| Compound | Case | Functional | Remark | Result |
|---|---|---|---|---|
| amorphous Si₃N₄ surface bearing 4.3 fluorine atoms and 4.3 NH groups per square nanometer | etch step (*N)2SiF2 + HF(g) + NH3(g) → (*N)SiF3 + *NH + NH3(g) (HF breaking the Si-N back bond, with NH3 as the proton's relay; once the site has reacted with 1 HF), cleavage of the 1.72 Å bond of the Si initially coordinated by F at 1.58 and 1.58 Å and N at 1.72 and 1.74 Å, cell area 1.16 nm² | RPBE//r2SCAN+rVV10 | not checked against measurements; a better way to the gas may need less; its edge-sharing tetrahedra may be unusually reactive; one patch of a glass that a learned potential made; one site of one small amorphous model; the surface is metastable, as it has a lower form | E_des of the gaseous product 0.14 eV |
| α-cristobalite SiO2(101) with 4.9 single silanols per nm² | etch step (*O)3ZrF + HF(g) + H2O(g) → (*O)2ZrF2···*OH + H2O(g) (HF adding across the Zr-O back bond, with H2O as the proton's relay; Zr in place of the reacting Si atom), 1.63 nm² cell | HSE06-D3(BJ)//r2SCAN+rVV10 with a ωB97M-V cluster correction | not checked against measurements; a better way to the gas may need less | E_des of the gaseous product 0.79 eV |
| (2×1) phase of Cl-covered Si(001) | reaction Si2H6(g) + Cl* → SiH3* + SiH3Cl(g) (exchange with a surface group; the two bonds swap partners) at a surface Ge atom next to Ge, cell cross-section 2.36 nm² parallel to the surface | r2SCAN+rVV10 | not checked against measurements; includes a rearrangement after desorption | energy required to desorb the gaseous product -0.13 eV |
| H-terminated Si(100)-(2×1), one H per dimer atom | etch step (*Si)SiCl3 + Cl(g) → *Si• + SiCl4(g) (Cl• breaking the last Si-Si back bond; once the site has reacted with 2 HCl), simulation cell with a 1.18 nm² cross-section parallel to the surface | RPBE//r2SCAN+rVV10 | not checked against measurements; its electronic state is in doubt | E_des(product) -0.27 eV |
| clean surface of amorphous HfO₂ | etch step *OH + *OH → *O + H2O(g) (H2O forming from OH and a neighbouring OH; once the site has reacted with 2 HBr), simulation cell with a 1.19 nm² cross-section parallel to the surface | rev-vdW-DF2//r2SCAN+rVV10 | not checked against measurements; one patch of a glass that a learned potential made | E_des(product) 1.09 eV |
| hydroxylated monoclinic ZrO2(-111), with 2.3 terminal OH, 2.3 bridging OH and 2.3 H2O per nm² | etch step *Zr + *OH + HF(g) → *Zr-F + H2O(g) (HF turning OH into H2O), 1.33 nm² cell | RPBE//r2SCAN+rVV10 | not checked against measurements; a better way to the gas may need less | E_des of the gaseous product 0.42 eV |
| fluorinated rutile TiO2(110), with 5.2 terminal F and 5.2 bridging F per nm² | etch step *TiF + *O + HF(g) + HF(g) → *TiF-F + *O-H + HF(g) (HF splitting its H-F bond over TiF and O, with a second HF as the proton's relay), 1.15 nm² cell | ωB97M-V//r2SCAN+rVV10 | not checked against measurements; a better way to the gas may need less; sensitive to the slab's thickness; the surface is metastable, as it has a lower form | E_des(product) 0.35 eV |
| α-Al₂O₃ (0001), clean surface | etch step *OH + *OH → *O + H2O(g) (H2O forming from OH and a neighbouring OH; once the site has reacted with 2 HCl), simulation cell with a 1.37 nm² cross-section parallel to the surface | RPBE//r2SCAN+rVV10 | not checked against measurements | E_des(product) 0.52 eV |
| Ir(111) at a terrace loading of 1.0 Br/nm² | etch step *Ir + *Br → IrBr(g) (the Ir is an adatom, and takes Br from the terrace), simulation cell with a 1.02 nm² cross-section parallel to the surface | rev-vdW-DF2//r2SCAN+rVV10 | not checked against measurements; the open-shell product is less sure | E_des(product) 5.42 eV; product desorption energy, starting from its lowest-energy adsorption mode found 5.87 eV |
| Cl-covered Ge(110) | reaction GeH4(g) + Cl* → H* + GeH3Cl(g) (exchange with a surface group; the two bonds swap partners) at a surface Ge atom, cell cross-section 1.36 nm² parallel to the surface | rev-vdW-DF2//r2SCAN+rVV10 | not checked against measurements; includes a rearrangement after desorption; includes the strain of a crowded layer | energy required to desorb the gaseous product -1.12 eV |
| Ru(0001) at a terrace loading of 4.0 Cl/nm² | etch step *RuCl + *Cl → RuCl2(g) (the Ru is an adatom, and takes Cl from the terrace), simulation cell with a 1.01 nm² cross-section parallel to the surface | r2SCAN+rVV10 | not checked against measurements; the open-shell product is less sure; the product is barely a minimum | E_des(product) 4.32 eV |
| W(110) at a terrace loading of 3.5 Cl/nm² | etch step *WOCl2 + *Cl → WOCl3(g) (the W is an adatom, and takes Cl from the terrace), simulation cell with a 1.13 nm² cross-section parallel to the surface | rev-vdW-DF2//r2SCAN+rVV10 | not checked against measurements; the open-shell product is less sure; the product is barely a minimum | E_des(product) 4.85 eV |
| TiN(111), with a full layer of O in the places of the next N, and H on one O in three | reaction O-H* + Hf(NMe2)4 → O-Hf(NMe2)3* + HNMe2 (first ligand exchange), 0.93 nm² cell | rev-vdW-DF2//r2SCAN+rVV10 | not checked against measurements; includes a rearrangement after desorption; other bonds change too | energy required to desorb the gaseous product -0.21 eV |
| otherwise uncovered Si(001)-2×1 surface, one Ga atom buried just below the reacting site | reaction H* + H* → H2(g) (recombinative desorption) at neighbouring atoms of two dimers in one row (Si-H and Si-H), cell cross-section 2.36 nm² parallel to the surface | rev-vdW-DF2//r2SCAN+rVV10 | not checked against measurements; a bare dimer is flat rather than buckled in some state; includes a rearrangement after desorption; other bonds change too | energy required to desorb the gaseous product -0.37 eV |
| Co(0001) at a terrace loading of 4.8 I/nm² | etch step *CoI + *I → CoI2(g) (the Co is an adatom, and takes I from the terrace), simulation cell with a 0.84 nm² cross-section parallel to the surface | r2SCAN+rVV10 | not checked against measurements; other bonds change too; the open-shell product is less sure | E_des(product) 2.98 eV; product desorption energy, starting from its lowest-energy adsorption mode found 3.23 eV |
| bare rutile GeO2(110) | etch step *Ge + *OH + HF(g) → *Ge-F + H2O(g) (HF turning OH into H2O; once the site has reacted with 1 HF), 1.07 nm² cell | RPBE//r2SCAN+rVV10 | not checked against measurements; a better way to the gas may need less; sensitive to the slab's thickness | E_des(product) 1.16 eV |
| otherwise H-covered GaN(0001), with one Mg atom in the nearest like top site that isn't bonded to the site | reaction NH2* + H* → NH3(g) (recombinative desorption) at two neighbouring top atoms (Ga-NH2 and Ga-H), H on three top atoms in four, 1.05 nm² cell | HSE06-D3(BJ)//r2SCAN+rVV10 | not checked against measurements; the surface rearranged as it relaxed | energy required to desorb the gaseous product 1.48 eV |
| Cl-passivated Si(001)-(2×1) with one P atom immediately below the reaction site | reaction SiH4(g) + Cl* → H* + SiH3Cl(g) (exchange with a surface group; the two bonds swap partners) at a surface Si atom, cell cross-section 2.36 nm² parallel to the surface | HSE06-D3(BJ)//r2SCAN+rVV10 | not checked against measurements; includes a rearrangement after desorption; its electronic state is in doubt | energy required to desorb the gaseous product -0.09 eV |